First-principles data

- Sn₂Pb₈Se₅Te₅ in #1: PBEsol a-axis lattice constant 4.412 Å, b 7.644 Å, c lattice constant 18.20 Å
- ZnNi₂La₂(100) slab in #71, 6.5 Å thick film: HSE06 mean density of states in a window of roughly ±0.2 eV centred on EF 0.592 states/eV per atom
- Fe₈V₄Y in #139, Mn on the vanadium site (Mn_V), substituted fraction x = 1/8: PBEsol (remark: doubtful) a-axis lattice constant 8.254 Å, c lattice constant 4.654 Å, avg. dopant–NN distance (14 neighbors) 2.636 Å, ΔV/V (per-atom volumes) -0.833 %
- CrAgSrTe₃(010) slab in #11, 4.2 Å thick film: r2SCAN nearest-neighbor distance averaged over all atoms 2.785 Å, slab thickness d between the centres of the outermost atoms 3.401 Å, separation of the closest pair of atoms 2.624 Å
- kesterite Cu2ZnSnSe4 in I-4, Cl substituting for Se, 1 in 20: MACE-MPA-0 (machine-learned potential) ΔE_sub -0.13 eV
- Al₃Ga₃In₂N₈ in #8, neutral N vacancy (VN) (site 1 of 8), 32-atom cell, μi = μi(pure element): PBEsol defect formation enthalpy ΔHf 3.68 eV
- SrBiVO5 in P-1, Cl substituting for O (site 3 of 5), 1 in 20: MS1 (remark: doubtful: it includes the strain energy of another functional's geometry) ΔE_sub 2.55 eV
- Ni9Ga3BC2 in P-3m1: r2SCAN volume per atom 10.6 A^3/atom